When S-covered Au(100) at a coverage of 11.9 S atoms/nm², starting from the clean surface (1.34 nm² cell) is calculated with r²SCAN+rVV10 (remark: a rebuilt layer, which a real surface needn't reach; from a provisional projection), the arithmetic mean of the S-Au ICOHP over added S atoms bonded to 3 Au is -3.04 eV and the average S–Au ICOBI of added S atoms coordinated to 3 Au is 0.48.